| crystal | space group | case | method | remark | result |
|---|---|---|---|---|---|
| stannite ZnCu<sub>2</sub>GeTe<sub>4</sub> | - | Ge-site Nb, 1 in 5 | TASK | - | net spin moment of the cell 1 μB; largest spin moment on one atom 1.077 μB |
| Sc4Co3Zn | P4/mmm | Ag substituting for Zn, 1 in 4 | r2SCAN+rVV10 | doubtful | net spin moment of the cell 3.541 μB |
| delafossite AgAlO2 | R-3m | Rh substituting for Ag, 1 in 7 | GGA-PBEsol | doubtful | net spin moment of the cell 0.125 μB; largest spin moment on one atom 0.106 μB |
| SrAl2Ge2O8 | P-3 | Ga substituting for Ge, 25% Ga | r2SCAN+rVV10 | - | net spin moment of the cell 1 μB; largest spin moment on one atom 0.370 μB |
| Zn<sub>5</sub>PdMg<sub>2</sub> | I4/mmm | Mg-site Mn, 1 in 8 | GGA-PBEsol | doubtful | net spin moment of the cell 2.889 μB |
| Rb2AcLaS4 | P2/m | As substituting for S (next to 2 Ac, 1 La and 3 Rb), 1 in 16 | r²SCAN | - | net spin moment of the cell 1 μB |
| In2Si2O7 | C2/m | Ti substituting for In, 1 in 8 | optB88-vdW | doubtful: the moment doesn't fit the electron count, so bands are partly filled on this k-mesh | net spin moment of the cell 0.889 μB; largest spin moment on one atom 0.786 μB |
| CoNa₆Se₄ | P6₃mc, hexagonal | neutral sodium monovacancy (V_Na) (16-fold site), 44-atom supercell | r²SCAN | - | net spin moment of the cell 13 μB; largest spin moment on one atom 2.508 μB |
| ZnCoBa<sub>2</sub>N | P4/mmm | Zn-site Fe, 1 in 6 | GGA-PBEsol | doubtful | net spin moment of the cell 2.146 μB |
| low-pressure magnesium boron nitride | - | Mg-site Rh (3-fold site), 1 in 24 | r²SCAN | - | net spin moment of the cell 1 μB; largest spin moment on one atom 0.570 μB |
| TiSi2-type Al<sub>2</sub>Ru | - | Ru-site Cl, 1 in 8 | GGA-PBEsol | doubtful: the moment doesn't fit the electron count, so bands are partly filled on this k-mesh | net spin moment of the cell 0.616 μB; largest spin moment on one atom 0.058 μB |
| alpha-MoO3 | Pnma | Ge substituting for Mo, 25% Ge | r²SCAN | - | net spin moment of the cell 2 μB; largest spin moment on one atom 0.828 μB |
| CaSr<sub>3</sub>S<sub>4</sub> | Cmmm | S-site P (next to 1 Ca and 5 Sr), 1 in 16 | AK13 | - | net spin moment of the cell 1 μB |
| ZnK₂Te₂ | C2/c, monoclinic | neutral zinc monovacancy (V_Zn), 30-atom supercell | GGA-PBEsol | doubtful: the moment doesn't fit the electron count, so bands are partly filled on this k-mesh | net spin moment of the cell 1.777 μB; largest spin moment on one atom 0.231 μB |
| wurtzite zinc selenide | P6<sub>3</sub>mc | Se-site Sb, 1 in 18 | r²SCAN | doubtful | net spin moment of the cell 1 μB |
| Al<sub>7</sub>As<sub>5</sub>Sb<sub>2</sub> | R3m | Al-site Sn (site 7 of 7), 1 in 21 | r²SCAN | doubtful | net spin moment of the cell 0.250 μB; largest spin moment on one atom 0.040 μB |
| GaMn<sub>2</sub>InO<sub>6</sub> | R3 | Ga-site Pb, 1 in 4 | GGA-PBEsol | - | net spin moment of the cell 31 μB; largest spin moment on one atom 3.539 μB |
| InCs<sub>2</sub>Cl<sub>5</sub> | I4mm | neutral Cl vacancy (1-fold site), 32-atom cell | WC | - | net spin moment of the cell 1 μB; largest spin moment on one atom 0.552 μB |
| orthorhombic perovskite lanthanum indate | - | In-site Re, 12.5% Re | GAM | - | net spin moment of the cell 2.004 μB; largest spin moment on one atom 1.696 μB |
| In<sub>2</sub>PAs | Pmm2 | neutral P vacancy (site 2 of 3), 32-atom cell | HSE06 | doubtful | net spin moment of the cell 0.500 μB; largest spin moment on one atom 0.082 μB |
| Al<sub>3</sub>Co<sub>3</sub>Si | R-3m | Si-site As, 1 in 4 | LDA | doubtful | net spin moment of the cell 0.008 μB |
| PdCs<sub>2</sub>Sb<sub>2</sub> | C2/c | Pd-site Au, 1 in 6 | GGA-PBEsol | doubtful | net spin moment of the cell 0.236 μB; largest spin moment on one atom 0.015 μB |
| Al<sub>4</sub>Ga<sub>4</sub>Se<sub>7</sub>S | P3m1 | neutral Ga vacancy (site 1 of 4), 48-atom cell | rVV10 | doubtful: the moment doesn't fit the electron count, so bands are partly filled on this k-mesh | net spin moment of the cell 0.625 μB; largest spin moment on one atom 0.042 μB |
| Ga<sub>5</sub>In<sub>2</sub>P<sub>6</sub>As | P1 | neutral Ga vacancy (site 1 of 5), 42-atom cell | r2SCAN+rVV10 | doubtful | net spin moment of the cell 0.467 μB; largest spin moment on one atom 0.147 μB |
| CsNaHgS2 | Cmme | Li substituting for Hg, 1 in 6 | HISS | - | net spin moment of the cell 1 μB; largest spin moment on one atom 0.305 μB |
| MnRaTeO<sub>6</sub> | P312 | neutral Xe interstitial, 27-atom cell | r2SCAN+rVV10 | - | net spin moment of the cell 9 μB; largest spin moment on one atom 2.600 μB |
| Fe<sub>2</sub>TiBa<sub>3</sub>O<sub>9</sub> | P-3m1 | neutral Li interstitial, 30-atom cell | LDA+U | - | net spin moment of the cell 17 μB; largest spin moment on one atom 3.694 μB |
| LiBaInCl6 | P312 | Se substituting for Cl, 16.7% Se | PBEsol+SOC | - | net spin moment of the cell 0.987 μB; largest spin moment on one atom 0.476 μB; largest orbital moment on one atom, in size 0.022 μB |
| InGa5N3As3 | P3m1 | C substituting for N (site 1 of 3), 1 in 12 | r²SCAN | doubtful: the moment doesn't fit the electron count, so bands are partly filled on this k-mesh | net spin moment of the cell 0.825 μB; largest spin moment on one atom 0.086 μB |
| strontium hafnate (SrHfO<sub>3</sub>) | Pnma | Sr-site K, 1 in 8 | DD-r2SCANH | - | net spin moment of the cell 1 μB; largest spin moment on one atom 0.126 μB |
| Rh<sub>3</sub>La<sub>7</sub> | P6<sub>3</sub>mc | Rh-site Ni, 1 in 12 | r²SCAN | doubtful | net spin moment of the cell 3.095 μB |
| silver tetracyanoborate (AgBC<sub>4</sub>N<sub>4</sub>) | P-43m | Ag-site Al, 1 in 4 | r2SCAN+rVV10 | - | net spin moment of the cell 2 μB; largest spin moment on one atom 0.096 μB |